Simulation summary

WC run on BeCdSe2 (Pmn21), (100) surface, 5.8 Å film finished: IP = 5.9 eV
PBEsol+DMFT run on Ta2NbC3 (P-3m1), (10-10) surface, 8.2 Å film finished: max. long-lived d moment (PM state) = 0.069 μB, maximum equal-time d-shell moment = 1.658 μB, quasiparticle mass enhancement factor m*/mb = 1.011
BEEF-vdW run on ZrTiGe (I4/mmm), (001) surface, 7.4 Å film (remark: doubtful: it includes the strain energy of another functional's geometry) finished: surface formation energy = 1.7 J m⁻²
rev-vdW-DF2 run on tetragonal Nb5Se4 (I4/m, no. 87), point defect Ta(Nb) (12-fold site), 1-in-15 replacement (remark: doubtful: it includes the strain energy of another functional's geometry) finished: substitution energy E_sub = 0.2 eV
HISS run on hexagonal ordered LaAs0.5Sb0.5(11-20) surface (P6_3/mmc, no. 194), 8.8 Å thick layer finished: calculated band gap = 0.5 eV
DFT (LDA) run on orthorhombic Ca2IrO4 (Cmmm, no. 65), neutral point defect V(O) (5-fold site), calculated in a cell of 28 atoms finished: N(E) within ~0.4 eV of EF = 0.498 states/eV per atom
DFT-r2SCAN run on rhombohedral CoPtNiAl(11-20) surface (R3m, no. 160), 6.7 Å thick layer finished: N(E) within ~0.2 eV of EF = 0.735 states/eV per atom, spin polarisation in the vicinity of the Fermi level = -38.60 %, maximum site-projected spin moment = 1.878 μB
DFT-PBEsol run on Hf5Ti2C7 (P-1), neutral Hf vacancy (site 3 of 3), 42-atom cell finished: N(E) within ~0.4 eV of EF = 0.254 states/eV per atom
HISS run on rhombohedral SrUO4(11-20) surface (R-3m, no. 166), 7.8 Å thick layer finished: electron affinity = 1.8 eV
DFT-HSE06 run on orthorhombic NaAuGe (Imm2, no. 44), neutral point defect V(Au), calculated in a cell of 24 atoms finished: N(E) within ~0.4 eV of EF = 0.236 states/eV per atom
DFT (LDA) run on monoclinic In3BiSe(010) surface (P2_1/m, no. 11), 8.9 Å thick layer finished: calculated minimum direct energy gap = 0.260 eV
PBEsol+DMFT run on cubic Ag3VSe4 (P-43m, no. 215), neutral point defect Vac(V), calculated in a cell of 32 atoms finished: max. long-lived d moment (PM state) = 0.075 μB, maximum equal-time d-shell moment = 1.748 μB
DFT-PBEsol run on monoclinic Ga2AlP3 (Pm, no. 6), point defect Cd(Al) (site 1 of 2), 1-in-4 replacement finished: substitution energy E_sub = 1.9 eV
DFT-PBEsol run on triclinic CdHg5Te6 (P1, no. 1), neutral point defect V(Te) (site 1 of 6), 24-atom supercell, referenced to the pure elements finished: defect formation enthalpy ΔHf = 1.4 eV
DFT-PBEsol run on monoclinic Mg7BeC16 (Cm, no. 8), short dopant–dopant distance finished: energy change ΔE on forming the pair from isolated defects = -0.528 eV
PET-OMat-S (machine-learned potential) run on monoclinic RuCu4Al5 (Cm, no. 8), neutral point defect V(Al) (next to 5 Al, 4 Cu and 2 Ru), 30-atom supercell, referenced to the pure elements finished: defect formation enthalpy ΔHf = 2.0 eV
DFT-PBEsol run on L12 Pt3Sn (Pm-3m, no. 221), point defect Cr(Sn), 1-in-8 replacement finished: N(E) within ~0.4 eV of EF = 0.521 states/eV per atom, spin polarisation in the vicinity of the Fermi level = 26.34 %, total spin moment ms of the cell = 3.189 μB, maximum site-projected spin moment = 2.937 μB
r2SCAN+rVV10 run on trigonal TiSn3SSe7 (P3m1, no. 156) finished: unit-cell edge length a = 3.749 Å, lattice parameter c = 24.59 Å
DFT (LDA) run on rhombohedral BaMgS2O8 (R-3, no. 148), point defect Nb(S), 1-in-8 replacement (remark: doubtful: it includes the strain energy of another functional's geometry) finished: substitution energy E_sub = 0.3 eV
DFT-PBEsol run on Co3Si (I4/mcm), Ga substituting for Si, 1 in 8 finished: unit-cell edge length a = 4.793 Å, lattice parameter c = 7.251 Å, average of the 8 shortest interatomic distances from the doping site = 2.392 Å, atomic volume change ΔΩ/Ω0 = 1.303 %
PET-OMat-S (machine-learned potential) run on orthorhombic WCoPt (Imm2, no. 44), neutral point defect W(Co), 27-atom supercell, referenced to the pure elements finished: defect formation enthalpy ΔHf = 1.3 eV
r2SCAN+SOC run on rhombohedral ZrNb3C3 (R3m, no. 160) finished: N(E) within ~0.4 eV of EF = 0.519 states/eV per atom
DFT-r2SCAN run on orthorhombic ordered Cd0.25Hg0.75S0.25Te0.75 (Amm2, no. 38), point defect Zn(Cd), 1-in-4 replacement finished: unit-cell edge length a = 4.494 Å, b = 9.045 Å, lattice parameter c = 12.76 Å, average of the 4 shortest interatomic distances from the doping site = 2.583 Å, atomic volume change ΔΩ/Ω0 = -1.354 %
HSE12 run on Ga3N2P (P3m1), (11-20) surface, 8.5 Å film finished: calculated minimum direct energy gap = 1.554 eV
r2SCAN+rVV10 run on TiV2N (P4/nmm), neutral N vacancy, 32-atom cell finished: N(E) within ~0.4 eV of EF = 0.855 states/eV per atom
PBEsol+SOC run on tetragonal NpPd2Ge2 (I4/mmm, no. 139) finished: net spin moment = 0.7 μB/atom
DFT (LDA) run on monoclinic Zr3S2Se3Te (Cm, no. 8), nanosheet, 1L finished: IP = 5.4 eV
PBEsol+DMFT run on orthorhombic Nb5Si2P (Fmmm, no. 69) finished: max. long-lived d moment (PM state) = 0.060 μB, maximum equal-time d-shell moment = 1.719 μB
rVV10 run on rhombohedral CaPS3 (R-3, no. 148), neutral point defect P(S), calculated in a cell of 40 atoms finished: total spin moment ms of the cell = 1 μB, maximum site-projected spin moment = 0.338 μB
DFT-PBEsol run on tetragonal Y4InSe3(100) surface (I4/mmm, no. 139), 5.8 Å thick layer finished: work function φ = 3.5 eV
DFT-r2SCAN run on cubic K2NaCrH6 (Fm-3m, no. 225), neutral point defect Cr(i), 30-atom supercell, referenced to the pure elements (remark: doubtful: the cell, or its vacuum, may be too small for this result) finished: defect formation enthalpy ΔHf = 3.5 eV
DFT-r2SCAN run on SrAsH (P21/m), (110) surface, 12.6 Å film finished: surface formation energy = 0.4 J m⁻²